Calculated properties

When a neutral S atom on Si's site in clean Si(001)-2×1 (2.36 nm² cell) is calculated with r2SCAN+rVV10 (remark: includes a rearrangement of the surface; its electronic state is in doubt; the reference's carrier lies at the surface, so it depends on that one's depth), the mean length of the S atom's bonds to the host (in the third atomic layer (between the dimer rows)) is 2.35 Å.

When substitutional C on the P site at the P core of a Lomer dislocation in Ga1 P1 in F-43m (Burgers vector 1/2⟨110⟩, line along ⟨110⟩, glide plane (001), core structure: 5/7 ring, one defect per 15.4 Å of line) is calculated with DFT (r2SCAN) (remark: the crystal between the cell's cores is strongly sheared), the distance from C to its nearest atom (in the bulk, charge -1) is 2.03 Å and the Löwdin charge of C (in the bulk, charge -1) is -0.76 e.

When the band of the skeletal bend at CH bonded to two C and Hf (the lower in wavenumber of 2 such; 4 modes per cell) at the reacting site after the step O-H* + HfCp2Cl2 → O-Hf(C5H5)2Cl* + HCl on hydroxylated (-111) surface of monoclinic HfO2 with 2.3 terminal OH/nm² and 2.3 bridging OH/nm² (1.3 nm² cell) is calculated with DFT-PBEsol (remark: not checked against measurements; the product may have lower forms), the infrared intensity (per cell, field normal to the surface) is 3.0 km/mol.

When the reaction Zn-O-H* + Sn(NMe2)4 → Zn-O-Sn(NMe2)3* + HNMe2 (next cycle's ligand exchange; following O-H* + ZnMe2 → O-ZnMe* + CH4 and then O-ZnMe* + H2O → O-Zn(OH)* + CH4; the grafted Zn is bonded to one O and one OH of the surface) on α-cristobalite SiO2(101) surface with 4.9 single silanol groups/nm² (1.63 nm² cell) is calculated with RPBE//r2SCAN+rVV10 (remark: r2SCAN+rVV10 missed its lab check on barriers; the barrier may be largely the molecule's release from another site), the activation barrier (from the adsorbed state) is 0.14 eV, the transition-state energy (relative to the separated reactants) is -0.06 eV, the reverse barrier (from the adsorbed products) is 0.52 eV and the overall barrier (largest rise from any state to a later one, desorption included) is 0.14 eV.

We ran PBEsol on rescaled r2SCAN geometries on a free-standing wire, 0.77 nm across and running along [110], of Al3 Os2 in I4/mmm (15 atoms per repeat, as Al9Os6) (remark: not checked against measurements) and found that its excess energy over the bulk crystal (0 K) is 1.111 eV/atom and its excess energy per nominal surface area (0 K) is 2.51 J/m².

When the W_In defect in In1 N1 (charge +3, no free-carrier scattering, 1e20 defects/cm³, averaged over directions) is calculated with r2SCAN + T-matrix and Boltzmann transport (remark: this method missed its lab check on dopants that give free carriers), the lattice thermal conductivity at 300 K (with only the defect's mass change) is 81.0 W/(m K).

When gaseous AsMe2(SiMe3) (name: dimethyl(trimethylsilyl)arsine) is calculated with ωB97M-V//ωB97X-D3(BJ) (remark: not checked against measurements), the vertical ionization energy is 8.00 eV and the adiabatic ionization energy is 7.30 eV.

When the B_O defect in Mg1 O2 Zn1 in Pmc21 (an ordered alloy, on the 2a site with 2 Mg + 2 Zn neighbours at a mean 1.98 Å) is calculated with r2SCAN with HSE06 band edges, the highest stable charge is 5 e and the lowest stable charge is 0.00 e.

When TS2 of HO2⁻-mediated oxidation of the Si-Si bond in the SiH(SiH3)2-SiH3 cluster (silicon model) in aqueous solution (1 further explicit water, etchant at 1 mol/L, multistep oxidation; at this point: Si-O forms, Si-Si breaks and O-O breaks) is calculated with ωB97M-V/SMD//B3LYP-D4, the Si-Si Wiberg bond order (bond to the leaving group) is 0.62, the intrinsic atomic orbital charge on the central Si is -0.07 e, the intrinsic atomic orbital charge on the leaving Si is 0.73 e and the Si-O Wiberg bond order (forming bond) is 0.13.

When an adatom of Ta on free-standing monolayer 2H-MoS2 is calculated with rev-vdW-DF2 (remark: the same atoms are lower as another defect; not checked against measurements), the binding energy of the free neutral atom to the sheet (positive if bound) is 3.44 eV.

We ran hybrid DFT (HSE06) on an N dangling bond plus added H (two Si back-bonds) near the Si3N4/Al0.25Ga0.75N polar-face interfaces (2.8 Å into the amorphous Si3N4 from interface 1, the metal face, (0001), of Al0.25Ga0.75N against Si3N4) (remark: one site in one model; this method missed its lab check) and found that its isotropic N-14 hyperfine coupling of the atom with the most spin (charge state +1) is 28.2 MHz.

When the antipolar Pbca phase of ZrO2 with Zn substituted on 3.12% of the cation sites and 1.56% of the O sites vacant for charge compensation (clamped to the polar phase's (001) plane at -2% biaxial strain, in its own lowest orientation, one quasi-random Zr31ZnO63 cell) is calculated with DFT (LDA) (remark: not checked against measurements), the energy relative to the polar Pca21 film is -39.2 meV per formula unit.

When magnesium atoms randomly occupying silicon lattice sites in Ni1 Si1 in Pnma (12.0 per 100 lattice sites, or 24% of the Si sites) is calculated with DFT-PBEsol (remark: a cell changed shape, which a film might not allow), the density of states at the Fermi level is 0.32 states/(eV atom).

When an O vacancy plus H close to the interface between monoclinic-phase HfO2(001) and amorphous SiO2 (2.5 Å into the monoclinic HfO2 from interface 1) is calculated with DFT (r2SCAN) (remark: one site in one model; includes a wider rearrangement of the stack; not checked against measurements), the binding energy (positive if bound) relative to interstitial H 4.7 Å into the monoclinic HfO2 (Fermi level at the CBM of monoclinic HfO2) is 0.82 eV.

When the aqueous oxidation of the Si-Si bond of Si(SiH3)(OH)2-SiH3 (a cluster model of silicon) by HO2⁻ (4 further explicit waters, etchant at 1 mol/L, multistep oxidation) is calculated with r2SCAN-D4/SMD//B3LYP-D4 (remark: this method missed its lab check; the change with temperature is unreliable), the log10 of the Eyring rate per bond in s⁻¹ (80 °C, 1 mol/L of etchant) is 7.6.

We ran harmonic transition-state theory on r2SCAN+rVV10//rev-vdW-DF2 on the reaction cyclo[CH(SiCl2)CHCHCHCH]* → cyclo[CH(SiCl)CHCHCHCH]* + Cl* on Si-terminated C49-TiSi2(021) (axes a < c < b) (remark: the same calculation in rev-vdW-DF2 missed its lab check on barriers) and found that its log10 of the forward rate constant in s⁻¹ (200 °C) is 9.0, its log10 of the forward rate constant in s⁻¹ (300 °C) is 9.7, its log10 of the forward rate constant in s⁻¹ (400 °C) is 10.1 and its log10 of the backward rate constant in s⁻¹ (300 °C, per site at unit coverages) is 2.8.